DFT results

Zn(In) in rhombohedral ordered In0.5Al0.5N (R3m, #160) (1 in 7) was studied in MACE-MPA-0 (machine-learned potential), where its substitution energy equals 0.27 eV.
a (11-20)-oriented rhombohedral Li5NCl2 surface (R-3m, #166) (5.4 Å film) was studied in HSE06 hybrid DFT, where its CBM depth below vacuum equals 1.37 eV.
a (110)-oriented zinc-blende aluminum arsenide surface (F-43m, #216) (8.1 Å film) was studied in r2SCAN meta-GGA, where its CBM depth below vacuum equals 4.16 eV. Measurements on AlAs (F-43m) find an electron affinity of 3.5 eV (approximate value).
alpha-SnO (P4/nmm) (under +0.5% of biaxial strain in the (001) plane) was studied in PBE+D3(BJ), where its lattice constant a equals 3.856 Å and its unit cell dimension c equals 4.742 Å. Measurements on unstrained SnO (black, litharge type, P4/nmm) find a = 3.803, c = 4.838 Å.
a (100)-oriented orthorhombic BaHfTe3 surface (Pnma, #62) (4.0 Å film) was studied in PBE0@PBE, where its calculated smallest direct gap equals 1.897 eV.
Within GGA-PBE, As substituting for Se in a sheet of Ga2SeS (1 in 8) is found to have an ionization potential of 5.72 eV.
Within GGA-PBEsol, He(i)[0] in rhombohedral Ba2SrP2O8 (R-3m, #166) (26-atom cell) is found to have a largest displacement of a host atom of 0.533 Å.
orthorhombic NbWMo2 (Cmm2, #35) was studied in r2SCAN meta-GGA, where its atomic volume equals 16.2 A^3/atom.